1. gas-phase dissociative electron attachment e⁻ + SnMe3 → SnMe2 + CH3⁻: CCSD(T)//ωB97X-D3(BJ) (remark: not checked against measurements) thermochemical threshold at 0 K 1.58 eV
2. dissociative electron capture by gaseous VCl3I to give VCl2I⁻ and atomic chlorine: r²SCAN-D4//ωB97X-D3(BJ) (remark: not checked against measurements) thermochemical threshold at 0 K 0.69 eV
3. dissociative electron capture by gaseous RuH2(CO) to give RuH(CO)⁻ and atomic hydrogen: B2GP-PLYP-D3(BJ)//ωB97X-D3(BJ) (remark: not checked against measurements; a ground state's spin is unsure; spin-contaminated) thermochemical threshold at 0 K 1.84 eV
4. gas-phase dissociative ionization e⁻ + AlMe2(NH2) → AlMe(NH2)⁺ + CH3 + 2 e⁻: ωB97M-V//ωB97X-D3(BJ) (remark: not checked against measurements) thermochemical threshold at 0 K 9.93 eV
5. dissociative attachment process e + IF3 → F⁻ + IF2 in the gas phase: CCSD(T)//ωB97X-D3(BJ) (remark: not checked against measurements) thermochemical threshold at 0 K -0.25 eV
6. gas-phase dissociative ionization e⁻ + MoCl3(OiPr) → MoCl2(OiPr)⁺ + Cl + 2 e⁻: r²SCAN-D4//ωB97X-D3(BJ) (remark: not checked against measurements) thermochemical threshold at 0 K 11.19 eV
7. gas-phase dissociative ionization e⁻ + Ir(acac)2 → Ir(acac) + acac⁺ (rearranged) + 2 e⁻, acac: acetylacetonato: B2GP-PLYP-D3(BJ)//ωB97X-D3(BJ) (remark: not checked against measurements) thermochemical threshold at 0 K 13.45 eV
8. electron-induced heterolytic cleavage RuI2(CO)3 → RuI(CO)3⁺ + I⁻ in the gas phase: ωB97M-V//ωB97X-D3(BJ) (remark: not checked against measurements) thermochemical threshold at 0 K 6.88 eV
9. electron-induced heterolytic cleavage BFI2 → BFI⁺ + I⁻ in the gas phase: ωB97M-V//ωB97X-D3(BJ) (remark: not checked against measurements) thermochemical threshold at 0 K 7.78 eV
10. dissociative attachment process e + C2H5Cl → H⁻ + CH3CHCl in the gas phase, parent molecule: chloroethane: PBE0-D3(BJ)//ωB97X-D3(BJ) (remark: not checked against measurements) thermochemical threshold at 0 K 3.34 eV
11. gas-phase dissociative electron attachment e⁻ + WF5(OtBu) → WF5⁻ + OtBu: ωB97M-V//ωB97X-D3(BJ) (remark: not checked against measurements) thermochemical threshold at 0 K 1.61 eV
12. gas-phase ion-pair formation e⁻ + TaCl5(NHMe2) → TaCl5⁻ + HNMe2⁺ + e⁻: r²SCAN-D4//ωB97X-D3(BJ) (remark: not checked against measurements) thermochemical threshold at 0 K 6.86 eV
13. gas-phase dissociative ionization e⁻ + HfCpF3 → HfCpF2 + F⁺ + 2 e⁻: ωB97M-V//ωB97X-D3(BJ) (remark: not checked against measurements) thermochemical threshold at 0 K 24.19 eV
14. dissociative ionization of gaseous TiH4 by electron impact to give rearranged TiH3⁺, neutral H and 2 outgoing electrons: ωB97M-V//ωB97X-D3(BJ) (remark: not checked against measurements) thermochemical threshold at 0 K 9.32 eV
15. dissociative ionization of gaseous MoH2Cl4 by electron impact to give rearranged MoH2Cl3⁺, neutral Cl and 2 outgoing electrons: ωB97M-V//ωB97X-D3(BJ) (remark: not checked against measurements; the neutral has a lower form) thermochemical threshold at 0 K 10.16 eV
16. gas-phase dissociative electron attachment e⁻ + NbO(OMe)3 → Nb(OMe)3⁻ + O: PBE0-D3(BJ)//ωB97X-D3(BJ) (remark: not checked against measurements) thermochemical threshold at 0 K 7.51 eV
17. the gas-phase dissociative ionization e⁻ + SnMe3(NCO) → SnMe2(NCO) + CH3⁺ + 2 e⁻: r²SCAN-D4//ωB97X-D3(BJ) (remark: not checked against measurements) thermochemical threshold at 0 K 12.80 eV
18. the gas-phase dissociative electron attachment e⁻ + ZrHCl3 → ZrHCl2 + Cl⁻: CCSD(T)//ωB97X-D3(BJ) (remark: not checked against measurements) thermochemical threshold at 0 K 1.57 eV
19. electron-induced heterolytic cleavage RuOI2 → RuI2⁺ + O⁻ in the gas phase: B2GP-PLYP-D3(BJ)//ωB97X-D3(BJ) (remark: not checked against measurements; a ground state's spin is unsure) thermochemical threshold at 0 K 12.25 eV
20. dissociative attachment process e + ZrOCl → O⁻ + ZrCl in the gas phase: ωB97M-V//ωB97X-D3(BJ) (remark: not checked against measurements; unsure, as CCSD(T) disagrees; a ground state's spin is unsure) thermochemical threshold at 0 K 6.31 eV
21. F-atom loss on electron ionization of gaseous BrF2 (products: BrF⁺ + F + 2 e⁻): r²SCAN-D4//ωB97X-D3(BJ) (remark: not checked against measurements) thermochemical threshold at 0 K 13.25 eV
22. gas-phase dissociative ionization e⁻ + TiF4(py) → TiF4 + pyridine⁺ + 2 e⁻, py: pyridine: ωB97M-V//ωB97X-D3(BJ) (remark: not checked against measurements) thermochemical threshold at 0 K 9.96 eV
23. the gas-phase dissociative ionization e⁻ + NbMe3 → NbMe2 + CH3⁺ + 2 e⁻: CCSD(T)//ωB97X-D3(BJ) (remark: not checked against measurements) thermochemical threshold at 0 K 12.61 eV
24. gas-phase dissociative ionization e⁻ + ZnEt(vinyl) → ZnEt + C2H3⁺ + 2 e⁻: B2GP-PLYP-D3(BJ)//ωB97X-D3(BJ) (remark: not checked against measurements) thermochemical threshold at 0 K 11.95 eV
25. gas-phase ion-pair formation e⁻ + InH2(OMe) → InH2⁺ + OCH3⁻ + e⁻: B2GP-PLYP-D3(BJ)//ωB97X-D3(BJ) (remark: not checked against measurements) thermochemical threshold at 0 K 8.52 eV
26. the gas-phase ion-pair formation e⁻ + Mo(NtBu)2(OH)2 → Mo(NtBu)2(OH)⁺ + OH⁻ + e⁻: r²SCAN-D4//ωB97X-D3(BJ) (remark: not checked against measurements) thermochemical threshold at 0 K 9.67 eV
27. electron-induced heterolytic cleavage GeCl3(OAc) → GeCl2(OAc)⁺ + Cl⁻ in the gas phase: B2GP-PLYP-D3(BJ)//ωB97X-D3(BJ) (remark: not checked against measurements) thermochemical threshold at 0 K 7.42 eV
28. gas-phase electron-impact dissociative ionization LaCl2Br + e⁻ → Br⁺ + LaCl2 + 2e⁻: CCSD(T)//ωB97X-D3(BJ) (remark: not checked against measurements) thermochemical threshold at 0 K 16.32 eV
29. gas-phase ion-pair formation e⁻ + HfCpF2 → HfF2⁺ + Cp⁻ + e⁻: CCSD(T)//ωB97X-D3(BJ) (remark: not checked against measurements) thermochemical threshold at 0 K 10.24 eV
30. gas-phase dissociative ionization e⁻ + Co(tmeda) → Co⁺ + tmeda + 2 e⁻, tmeda: tetramethylethylenediamine: ωB97M-V//ωB97X-D3(BJ) (remark: not checked against measurements; a ground state's spin is unsure) thermochemical threshold at 0 K 8.33 eV
31. gas-phase electron-impact dissociative ionization BiS + e⁻ → Bi⁺ + S + 2e⁻: ωB97M-V//ωB97X-D3(BJ) (remark: not checked against measurements; an atom's spin-orbit lowering may be too small) thermochemical threshold at 0 K 10.51 eV
32. gas-phase dissociative ionization e⁻ + GaMe2(vinyl) → GaMe(vinyl) + CH3⁺ + 2 e⁻: CCSD(T)//ωB97X-D3(BJ) (remark: not checked against measurements) thermochemical threshold at 0 K 13.11 eV